DFT results

## SiI3CH3 adsorbed on Si-terminated tetragonal WSi2(112)
optB88-vdW//rev-vdW-DF2 results
remark: the same calculation in rev-vdW-DF2 missed its lab check on binding energies
harmonic free energy of adsorption at 10 Pa (200 °C): 0.46 eV
harmonic free energy of adsorption at 10 Pa (300 °C): 0.73 eV
harmonic free energy of adsorption at 10 Pa (400 °C): 1.00 eV

## tetragonal (P42/nmc) Hf0.5Zr0.5O2 with V on 12.5% of the cation sites and compensating vacancies on 3.12% of the cation sites, stress-free, one quasi-random Zr14Hf13V4O64 cell
r2SCAN+rVV10 results
remark: the tetragonal cell is distorted, and is tetragonal only on average
effective coordination number of O: 2.8
mean bond length of O: 2.040 Å

## short-circuited capacitor of tetragonal P4mm BaTiO3(001) with Ir-terminated IrAl(001) electrodes, 17-cation-layer film, TiO2 termination, CsCl-structured IrAl strained to the film lattice, abrupt monodomain model
PBEsol on r2SCAN+rVV10 geometries results
remark: not checked against measurements; the electrode is strained by up to 6.2%; carriers spilled into the film in r2SCAN+rVV10, so barriers and fields reflect a pinned band edge, not the interface
out-of-plane electric field in the film (negative if it opposes the polarization): -1.4 MV/cm

## copper (Cu) (Fm-3m, #225), atomic H_ads on the (100) face, H adsorbed at the step of unreconstructed vicinal (9 -1 1), binding to 2 Cu on the terrace and 2 at the foot of the step, 11.4 Å wide terraces, one H every 7.6 Å along the [011] step direction
DFT (PBEsol) results
height above the unrelaxed step edge: -1.21 Å
offset from the unrelaxed step edge towards the lower terrace: 2.65 Å
shortest H-Cu distance: 1.80 Å

## amorphous phase of InGaZnO4 (270 K/ps quench), O atom (bonded to 1 In, 1 Ga and 2 Zn; 3.00 Å from the defect) at an O vacancy (charge 0; the missing O was bonded to 2 In and 1 Zn; nearest metals Zn at 1.7 Å, In at 1.9 Å, In at 2.4 Å, Zn at 2.9 Å and Zn at 3.1 Å)
r2SCAN meta-GGA results
remark: not checked against measurements; a learned potential made the glass; with the core hole its sign may differ
initial-state O 1s binding-energy shift (relative to its element's mean in the defect-free film): 0.27 eV
initial-state O 1s binding-energy shift (relative to the same atom without the defect): 0.10 eV

## substitutional F on the O site in amorphous In-Ga-O (In:Ga = 2:1), on a fourfold O site with Ga (1.87, 1.89 Å) and In (2.41, 2.47 Å) neighbors in the pristine host, Fermi energy at the conduction band edge, with respect to ½F2 and ½O2
HSE06 (relaxed in HSE06) results
remark: a learned potential made the glass; not checked against measurements; one site in one model
formation energy (charge +1): -0.26 eV
formation energy (charge -1): 0.59 eV

## single Ru adatom on Pd-substituted W(110) (Pd in 1/4 of the top layer)
r2SCAN+rVV10 results
remark: a lower site may have been missed; the added element's arrangement is assumed
distance to the nearest W atom (at its lowest site): 2.39 Å
height above the clean surface's outermost atom (at its lowest site): 1.70 Å
Bader charge (at its lowest site): -0.57 e
magnitude of its Hirshfeld spin moment (at its lowest site): 0.00 μB

## interstitial O in a stack of amorphous SiO2 between Mo(110) electrodes with 1.8 more O per nm², 7.6 Å from the outer electrode plane, interface 1, amorphous SiO2 region, 8.9×10¹³ per cm²
r2SCAN meta-GGA results
remark: one site in one model; the defect moves or rebonds away from this site; includes another atom's leaving its site; includes a wider rearrangement of the stack; a lone defect's would differ; only one void was searched; not checked against measurements
formation energy at the electrode's Fermi level (against O2 molecules): -3.98 eV

## unsupported (100) thin film of brookite-phase TiO2 with 6 cation layers, indices referred to a 9.2 × 5.4 × 5.1 Å cell, 1 × (2 N substituting for 3 O) per 28 Å² surface cell on each side
r2SCAN+rVV10 results
remark: not checked against measurements; rough
energy of a triplet state above the singlet: 2.9 eV

## Sc–N bond cleavage in Sc(OH)2(H2O)-NHSc(OH)2(H2O) (a cluster model of ScN) by HF together with H3O⁺ in aqueous solution, pathway with the new ligand coordinating to the metal first, 3 additional explicit waters, preformed etchant complex at 1 mol/L
LC-ωPBE-D3(BJ)/SMD//B3LYP-D4 results
remark: this method missed its lab check; no saddle was found, so a constrained structure stands in for it; includes the metal's uptake of water; the metal may hold too few waters; forms with a further bridge, which can be much lower, were left out
Gibbs energy of the second transition state relative to the separated reactants (Sc-N breaks, 25 °C): -107.1 kJ/mol

## amorphous In-Ga-Zn oxide (In:Ga:Zn = 1:3:2), Zn atom (bonded to 4 O at 1.91 to 2.06 Å), defect-free, quenched sample 5
r2SCAN with semicore states results
remark: such values missed their lab check; a learned potential made the glass; the sign means little, as η is near 1
quadrupole coupling C_Q of ⁶⁷Zn: 12.6 MHz

## AlB2-type yttrium diboride
RPBE + Boltzmann transport with electron-phonon scattering results
remark: the same calculation in r2SCAN missed its lab check on Hall coefficients for a constant mean free path; the functionals disagree on the Hall coefficient's sign
ordinary weak-field Hall coefficient at 295 K (negative if electron-like) (field along a): 0.490 ×10⁻¹⁰ m³/C
ordinary weak-field Hall coefficient at 295 K (negative if electron-like) (field along c): -1.30 ×10⁻¹⁰ m³/C
ordinary weak-field Hall coefficient at 295 K (negative if electron-like) (averaged over directions): -0.108 ×10⁻¹⁰ m³/C

## the gas-phase oxidative addition Ru(CO)3 + HI → RuHI(CO)3
r2SCAN-D4//ωB97X-D3(BJ) results
remark: the same calculation in ωB97M-V missed its lab check on transition metals' reaction enthalpies
reaction enthalpy at 298 K: -239.8 kJ/mol

## a-InGaZnO (In:Ga:Zn = 4:1:1), In atom (neighbours O at 2.01, 2.04, 2.12 and 2.14 Å; nearest metal Zn at 2.90 Å; 4.53 Å from the defect) at an O vacancy (charge +1; the missing O was bonded to 1 In, 1 Ga and 2 Zn; nearest metals Ga at 1.8 Å, In at 2.3 Å, Zn at 2.3 Å, Zn at 2.5 Å and Zn at 3.4 Å)
LAK on r2SCAN geometries results
remark: not checked against measurements; a learned potential made the glass; it may ionize in a larger cell; the isotropic part lacks core polarization; this form is never the stable one in HSE06
isotropic ¹¹⁵In hyperfine coupling: 93.0 MHz
principal ¹¹⁵In hyperfine value (smallest in size): 90.0 MHz
principal ¹¹⁵In hyperfine value (middle in size): 90.0 MHz
principal ¹¹⁵In hyperfine value (largest in size): 99.0 MHz

## baddeleyite (zirconium dioxide), substitutional Te impurity at the O site, O site with Zr coordination number 3 and average bond distance 2.09 Å, supercell moment 0 μB for charge +2, 1 μB for charge +1, metastable atomic arrangement for charge +1
DD-r2SCAN results
remark: it has rearranged away from the named sites; one charge is never the lowest (negative U); such values missed their lab check
relaxation energy (charge +2, from the geometry of charge +1): 1.63 eV
Huang Rhys factor (charge +2, from the geometry of charge +1): 52
effective phonon energy (charge +2, along the +2/+1 configuration coordinate): 28 meV
relaxation energy (charge +1, from the geometry of charge +2): 1.61 eV
Huang Rhys factor (charge +1, from the geometry of charge +2): 62
effective phonon energy (charge +1, along the +2/+1 configuration coordinate): 23 meV

## titanium trialuminide (Al3Ti) (I4/mmm, #139), isolated 0.46 nm thick (112) slab, D022 structure, 2 atomic layers
RPBE on rescaled r2SCAN geometries results
remark: functionals differ widely on its moments
density of states at the Fermi level: 0.356 states/(eV atom)

## a-InGaZnO (In:Ga:Zn = 3:2:1), O atom (bonded to 1 In, 2 Ga and 1 Zn; 3.64 Å from the defect) at interstitial H (charge -1; as a hydroxyl; nearest metals Zn at 2.6 Å, Ga at 2.6 Å, In at 2.8 Å, Ga at 2.9 Å and Zn at 3.3 Å)
HSE06 on r2SCAN geometries results
remark: such values missed their lab check; a learned potential made the glass; metals trap two of the electrons, and in HSE06 such forms are almost never as stable as charge +1; includes a lasting rearrangement of the glass
quadrupole coupling C_Q of ¹⁷O: 3.16 MHz

## the gas-phase dissociative electron attachment e⁻ + CH2Cl2 → CH2Cl⁻ + Cl
r2SCAN-D4//ωB97X-D3(BJ) results
remark: not checked against measurements
thermochemical threshold energy at 0 K: 2.73 eV

## N(CH3)2* → CH3NCH2* + H* on Si-terminated C54-TiSi2(111) (8.8 preadsorbed Si/nm²), A = 1.36 nm²
harmonic transition-state theory on r2SCAN+rVV10//rev-vdW-DF2 results
remark: the same calculation in rev-vdW-DF2 missed its lab check on clean surfaces' barriers
log10 of the forward rate constant in s⁻¹ (200 °C): -2.3
log10 of the forward rate constant in s⁻¹ (300 °C): 0.2
log10 of the forward rate constant in s⁻¹ (400 °C): 2.0
log10 of the backward rate constant in s⁻¹ (300 °C, per site at unit coverages): 3.5

## Mo(PF3)4 on the Mo/Si-terminated (110) surface of tetragonal MoSi2
rev-vdW-DF2 results
shortest bond from adsorbate Mo to surface Si: 2.55 Å
shortest bond from adsorbate Mo to surface Mo: 3.16 Å
shortest bond from adsorbate F to surface Mo: 2.53 Å
longest Mo-P bond length within the adsorbate: 2.35 Å
longest F-P bond length within the adsorbate: 1.65 Å

## β-Ga2O3 (C2/m) with Ge on 4.17% of the Ga sites (1.6×10²¹ cm⁻³), periodic array of neutral dopants, site beside 4 O, at the undoped r2SCAN lattice, site symmetry m, no spin-orbit coupling
TASK on r2SCAN geometries results
remark: not checked against measurements; another form is close in energy, and other methods may prefer it
shift of the valence band edge on doping (aligned at the host's cores): -0.053 eV
spectral weight kept by the valence band edge: 97 %
share of the valence band edge on Ge: 0.1 %
shift of the conduction band edge on doping (aligned at the host's cores): -0.220 eV
spectral weight kept by the conduction band edge: 97 %
share of the conduction band edge on Ge: 4.9 %

## substitutional Cl on the O site in amorphous In-Zn-O (In:Zn = 1:3), O site originally coordinated by three In (2.08, 2.11, 2.35 Å) and one Zn (2.15 Å)
HISS results
remark: a learned potential made the glass; not checked against measurements; one site in one model; in a larger cell the conduction band may take its electrons
transition level below conduction band (+1/-1): -1.39 eV

## gas-phase ion-pair formation e⁻ + ZnCl(OtBu) → ZnCl⁻ + OtBu⁺ (rearranged) + e⁻
B2GP-PLYP-D3(BJ)//ωB97X-D3(BJ) results
remark: not checked against measurements
thermochemical threshold energy at 0 K: 7.41 eV

## bare β-Si3N4(0001), etch step HBr(g) → Br (on 1 Si) + H (on 1 N) (HBr splitting its H-Br bond, starting over Si and N), 1.50 nm² cell
ωB97M-V//r2SCAN+rVV10 results
remark: not checked against measurements; the surface is metastable, as it has a lower form
adsorption energy before reaction (negative if bound): -0.83 eV
reaction energy (from the separated reactants to the product): -3.57 eV